DFT results

Within HSE06 hybrid DFT, CaCuSb (P63/mmc) (remark: without LO-TO splitting) is found to have a top optical phonon of 226 cm⁻¹. CaPdF<sub>6</sub> (Fm-3m) was studied in DFT (PBEsol) (remark: without LO-TO splitting), where its top optical phonon equals 628 cm⁻¹. Mg4SnGeO8 (F-43m) was studied in r2SCAN+D3(BJ)-ATM (remark: without LO-TO splitting), where its top optical phonon equals 783 cm⁻¹. Within PET-MAD-S 1.6 (machine-learned potential), Hf4Si2CN (P-3m1) (remark: without LO-TO splitting) is found to have a top optical phonon of 569 cm⁻¹. Within MACE-MPA-0 (machine-learned potential), Ta<sub>2</sub>W<sub>2</sub>Ru (I4/mmm) (remark: without LO-TO splitting) is found to have a top optical phonon of 179 cm⁻¹. Within r2SCAN meta-GGA, GaAl<sub>3</sub>BAs<sub>5</sub> (R3m) ((0001) plane strained biaxially by +1.5%) (remark: without LO-TO splitting) is found to have a top optical phonon of 629 cm⁻¹. Within DFT (PBEsol), Sb4GaNAs4 (I-4) (remark: without LO-TO splitting) is found to have a top optical phonon of 373 cm⁻¹. Within MACE-MPA-0 (machine-learned potential), Heusler HfPd2Sn (Fm-3m) (remark: without LO-TO splitting) is found to have a top optical phonon of 152 cm⁻¹. AgPS (Pnma) ((001) plane strained biaxially by +1.2%) was studied in PET-OMAD-S (machine-learned potential) (remark: without LO-TO splitting), where its top optical phonon equals 504 cm⁻¹. Ni3N (P6322) was studied in DFT (PBEsol) (remark: without LO-TO splitting), where its top optical phonon equals 638 cm⁻¹. Within DFT-LDA, Ge<sub>5</sub>SSe<sub>3</sub>Te (R3m) (pressure: 6 GPa) (remark: without LO-TO splitting) is found to have a top optical phonon of 256 cm⁻¹. monochlorogermane (Cmc2<sub>1</sub>) (pressure: 3 GPa) was studied in rVV10 (remark: without LO-TO splitting), where its top optical phonon equals 2188 cm⁻¹.